Computed values

MgVO3 (#74); r2SCANh; r2SCANh band gap 3.10 eV; difference between the direct and fundamental band gaps (r2SCANh) 0.16 eV
Ba3Sr6La6Al6Re4O35 (#12), (001) slab; r²SCAN (remark: may be polar); γ_surf 1.52 J/m2
Al3NbO6 (C2/m); r²SCAN; calculated minimum direct energy gap 2.27 eV
Cu2Se (#96); r²SCAN; magnetic moment per atom 0.00 μ_B/atom